GeNbCSn (Pmm2) by MACE-MPA-0 (machine-learned potential) (remark: doubtful: it relaxed to a cell whose proportions differ from the given one's by over 8%) -> lowest zone-center optical phonon frequency (negative if imaginary) 43.62 cm⁻¹